Compound; Space group; Case; Theory; Remark; Result
CH2C(O)CHC(C)O adsorbed on Mo(321); -; -; rev-vdW-DF2; -; "adsorbate net charge from Bader charge analysis -2.49 e; adsorbate-induced work function change, one adsorbate per 1.11 nm² -0.09 eV; largest harmonic frequency of the adsorbed species 3062 cm⁻¹"
amorphous In-Ga-Zn oxide (In:Ga:Zn = 1:3:6); -; "O atom (bonded to 1 In and 3 Zn; 3.41 Å from the defect) at an O vacancy (charge 0; the missing O was bonded to 2 In, 1 Ga and 1 Zn; nearest metals Zn at 1.8 Å, In at 1.8 Å, Ga at 2.3 Å, In at 2.6 Å and Zn at 3.3 Å)"; HSE06 on r²SCAN geometries; "such values missed their lab check; a learned potential made the glass; it may ionize in a larger cell"; ¹⁷O quadrupolar coupling constant C_Q -2.51 MHz
OSG (SiCOH) with one methyl group per three Si atoms (modeled as Si30C10O55H30); -; one NH3 molecule, transition state at a single cell's bottleneck: centre to nearest atom of the empty glass 2.13 Å, shortest guest–glass separation H···O 1.85 Å; r²SCAN+rVV10; "the glass is a bond-switching model; what the saddle joins is unconfirmed; a lower path may be missing; the top is approximate, as no saddle converged"; "harmonic wavenumber ν̃ of the highest-frequency guest mode in a rigid glass matrix 3600 cm⁻¹; harmonic vibrational frequency of the guest's 2nd highest mode with the glass atoms frozen 3580 cm⁻¹; 3rd highest harmonic frequency of the guest (host atoms fixed) 3460 cm⁻¹; guest harm. vib. freq. (4th highest, glass fixed) 1690 cm⁻¹; guest harm. vib. freq. (5th highest, glass fixed) 1630 cm⁻¹; guest harm. vib. freq. (6th highest, glass fixed) 1050 cm⁻¹"
amorphous In-Ga-Zn oxide (In:Ga:Zn = 2:1:2); -; "In atom (neighbours O at 2.04, 2.08, 2.13, 2.16 and 2.18 Å; nearest metal Zn at 3.01 Å; 4.5 Å from the defect) at interstitial H (charge 0; as H on metal; nearest metals Zn at 1.7 Å, Ga at 3.0 Å, Zn at 3.4 Å, In at 3.4 Å and In at 3.5 Å)"; HSE06 on r²SCAN geometries; "a learned potential made the glass; the structure isn't a minimum in HSE06; this form is never the stable one in HSE06"; "s contribution to the local spin moment in the PAW sphere -0.001 electrons; n_p↑ − n_p↓ within the atomic PAW sphere 0.000 electrons; spin-up minus spin-down d occupation in the atom's PAW sphere 0.001 electrons"
SiH3Br adsorbed on the Si-terminated C54-TiSi2(111) surface precovered with 17.6 Si atoms/nm²; -; cell cross-section 1.36 nm^2; rev-vdW-DF2; "the surface itself rearranges; the layer rearranges into a lower form than its reference; the layer has a lower arrangement that the search missed; the search may have missed a lower arrangement of the layer"; "adsorbate net charge from Bader charge analysis -0.03 e; work function shift upon adsorption -0.08 eV; largest harmonic frequency of the adsorbed species 2191 cm⁻¹"
alpha-SnO; P4/nmm; Ta incorporated on the Sn sublattice; hybrid DFT (HSE06); "an unsure finite-size correction; spin-orbit coupling matters here, and is left out; less sure for a partly filled d or f shell; a charge may not be stable; this method missed its lab check"; "(+/2+) thermodynamic transition level above the valence band edge 0.12 eV; (+/2+) thermodynamic transition level below the conduction band edge 0.22 eV"
second intermediate in the aqueous cleavage of the Ge-F bond of Ge(OH)3-F by H2O2 (keeping its O-O bond); -; "3 further explicit waters, etchant at 1 mol/L, associative path; at this point: adduct"; ωB97M-V/SMD//B3LYP-D4; -; "WBI(Ge–F_leaving) 0.50; partial charge on the central Ge from IAO population analysis 1.77 e; intrinsic atomic orbital (IAO) charge of the departing fluorine -0.64 e"
gaseous IrCp(CO)2; -; name: dicarbonyl(cyclopentadienyl)iridium; r²SCAN-D4//ωB97X-D3(BJ); not checked against measurements; "vertical IP 7.63 eV; adiabatic IP 7.49 eV; adiabatic electron affinity 0.46 eV; anion vertical electron detachment energy (VEDE) 1.36 eV"